Computed values

[ωB97M-V//r2SCAN+rVV10] hydroxylated α-cristobalite SiO₂(101) with 4.9 single silanols per nm², reaction O-H* + SiMe3(NMe2) + MeNH2 → O-SiMe3* + HNMe2 + MeNH2 (first ligand exchange), 1.63 nm² slab cell (remark: r2SCAN+rVV10 missed its lab check on barriers; a higher saddle may lie on the way; a lower path may exist): ΔE‡ (from the adsorbed state) = 1.13 eV, ETS − E(separated reactants) = -0.59 eV, Ea,rev (from adsorbed products) = 0.92 eV
[rev-vdW-DF2//r2SCAN+rVV10] NH₂/NH-terminated β-Si₃N₄(0001) (6.0 NH₂ nm⁻², 6.0 NH nm⁻²), reaction N-H* + ZrCp(NMe2)3 → N-Zr(C5H5)(NMe2)2* + HNMe2 (first ligand exchange), 1.50 nm² slab cell (remark: r2SCAN+rVV10 missed its lab check on barriers): ΔE‡ (from the adsorbed state) = 1.17 eV, ETS − E(separated reactants) = 0.38 eV, Ea,rev (from adsorbed products) = 0.24 eV
[rev-vdW-DF2//r2SCAN+rVV10] α-Al₂O₃(0001) slab with a fluorinated surface holding 15.3 F per nm², ligand transfer F* + GeCl4 → Cl* + GeFCl3, which hands Cl to a top Al atom (originally bonded to 3 O and 3 F), lateral cell area of 1.37 nm² (remark: r2SCAN+rVV10 missed its lab check on barriers; a lower path may exist; a surface atom is also pulled from its site): barrier height measured from the adsorbed state = 3.27 eV, ETS − E_separated reactants = 3.01 eV, reverse activation barrier relative to the adsorbed products = 0.96 eV, Ea,overall (largest rise from any state to a later one, incl. desorption) = 3.27 eV
[rev-vdW-DF2//r2SCAN+rVV10] H-terminated Si(111) with one H per top-layer Si atom, etch step (*Si)SiBr3 + Br2(g) → *SiBr + SiBr4(g) (Br2 breaking the last Si-Si back bond), lateral cell area of 1.15 nm² (remark: r2SCAN+rVV10 missed its lab check on barriers; a lower path may exist): barrier height measured from the adsorbed state = 1.30 eV, ETS − E_separated reactants = 0.95 eV, reverse activation barrier relative to the adsorbed products = 3.39 eV, Ea,overall (largest rise from any state to a later one, incl. desorption) = 1.30 eV
[rev-vdW-DF2//r2SCAN+rVV10] 2×1-reconstructed Si(001) with rebonded SB steps, otherwise H-terminated, reaction Br* + H* → HBr(g) (recombinative desorption) at the two atoms of the upper terrace's last dimer (Ge-Br and Ge-H), 4.73 nm² slab cell (remark: r2SCAN+rVV10 missed its lab check on barriers; a lower path may exist; the saddle may be that of another motion): activation energy = 1.74 eV, Ea,rev (from adsorbed products) = 0.03 eV, Ea,overall incl. desorption (largest energy increase from any state to a later one) = 2.02 eV
[r2SCAN+rVV10] amorphous HfO₂ surface bearing 6.7 OH groups per nm², reaction O-H* + MoO2Cl2 → O-MoOCl2(OH)*, lateral cell area: 1.19 nm² (remark: this method missed its lab check on barriers; a higher saddle may lie on the way; one patch of a glass that a learned potential made): barrier height measured from the adsorbed state = 0.50 eV, energy of the transition state with respect to the separated reactants = -1.43 eV
[rev-vdW-DF2//r2SCAN+rVV10] biaxially strained (−3.0%) clean Si(001)-(2×1), reaction N (adatom) + Si (top layer) → N (top layer) + Si (adatom) (an adatom's exchange into the top layer), 2.22 nm² slab cell (remark: not checked against measurements): activation energy = 0.78 eV, Ea,rev = 0.87 eV
[RPBE//r2SCAN+rVV10] Ge(111), with one H on each top Ge atom, etch step (*Ge)3GeH + HF(g) → (*Ge)3GeF + H2(g) (HF replacing H), 1.25 nm² cell (remark: r2SCAN+rVV10 missed its lab check on barriers): barrier height ΔE‡ above the adsorbed pre-reaction complex = 1.41 eV, energy of the transition state with respect to the infinitely separated reactants = 1.43 eV, Ea,rev (from adsorbed products) = 1.75 eV
[ωB97M-V//r2SCAN+rVV10] NH₂- and H-covered AlN(101̄0), each outermost Al bearing one NH₂ and each outermost N one H, reaction N-H* + AlBr3 → N-AlBr2* + HBr (first ligand exchange), 0.93 nm² slab cell (remark: r2SCAN+rVV10 missed its lab check on barriers): ΔE‡ (from the adsorbed state) = 0.59 eV, ETS − E(separated reactants) = -1.85 eV, Ea,rev (from adsorbed products) = 0.64 eV, Ea,overall incl. desorption (largest energy increase from any state to a later one) = 1.36 eV
[r2SCAN+rVV10] pristine TiN(100), reaction MoO2Br2 → MoO2Br* + Br* at a full inhibitor layer of acetylacetone (enol) (bound by Hacac → C5H7O2* + ½ H2; 3.4 per nm²), lateral cell area: 1.78 nm² (remark: not checked against measurements; from a constrained structure, not a true saddle; its electronic state is in doubt; the adsorbed precursor is ionized, so this holds only at about one per cell): barrier height measured from the adsorbed state = 0.89 eV
[RPBE//r2SCAN+rVV10] H-covered GaN(0001)-2×2 with N adatoms, reaction Al(CH3)3(g) + H* → Al(CH3)2* + CH4(g) (exchange with a surface group; the molecule's C atom bonds to the surface group's H atom, and the rest of the molecule stays on the surface) at a surface N adatom, 1.05 nm² cell (remark: not checked against measurements; a lower path may exist): ΔE‡ (from the adsorbed state) = 0.82 eV, ETS − E(separated reactants) = 0.85 eV, Ea,rev (from adsorbed products) = 1.60 eV, Ea,overall incl. desorption (largest energy increase from any state to a later one) = 0.85 eV
[rev-vdW-DF2//r2SCAN+rVV10] Cu(100) with 1.0×10¹⁴ cm⁻² Br adsorbed on the terrace, etch step *Cu + *Br → CuBr(g) (the Cu is an adatom, and takes Br from the terrace), lateral cell area of 1.01 nm² (remark: not checked against measurements): activation energy = 0.15 eV, reverse activation barrier relative to the adsorbed products = 0.03 eV, Ea,overall (largest rise from any state to a later one, incl. desorption) = 2.87 eV
[r2SCAN+rVV10] pristine Cu₂O(111) surface, ligand transfer O* + SOCl2 → O-SOCl* + Cl*, which hands Cl to a top Cu atom (originally bonded to 1 O), lateral cell area of 1.24 nm² (remark: not checked against measurements; a higher saddle may lie on the way; a lower path may exist; its electronic state is in doubt; the path was followed in a higher electronic state; the saddle covers only a later part of the step; the saddle may be that of another motion): transition-state energy relative to the initial state of the path = 0.39 eV
[r2SCAN+rVV10] amorphous TiO₂ surface bearing 4.1 OH groups per nm², reaction MoCl5 → MoCl4* + Cl* at a full inhibitor layer of bis(dimethylamino)dimethylsilane (bound by SiMe2(NMe2)2 + H* → SiC4H12N* + C2H7N; 2.0 per nm²), lateral cell area: 1.46 nm² (remark: not checked against measurements; one patch of a glass that a learned potential made; the adsorbed precursor is ionized, so this holds only at about one per cell): barrier height measured from the adsorbed state = 0.27 eV
[optB88-vdW//r2SCAN+rVV10] a-WO₃ surface (4.1 OH nm⁻²) representing the native oxide of tungsten, reaction AcOH → OAc* + H* (by O-H scission; AcOH = acetic acid), lateral cell area: 1.46 nm² (remark: r2SCAN+rVV10 missed its lab check on barriers; a higher saddle may lie on the way; an unconfirmed saddle; one patch of a glass that a learned potential made): barrier height measured from the adsorbed state = 0.85 eV, energy of the transition state with respect to the separated reactants = -0.34 eV